Calculated properties

Within DFT-PBE, Al2SbAs (space group Pca21) (2 + 2 superlattice) is found to have an average nearest-neighbor distance around As (CN = 4) of 2.503 Å. AlAs2Ga3P2 (space group Cm) was studied in DFT-r2SCAN, where its average nearest-neighbor distance around As (CN = 4) equals 2.436 Å.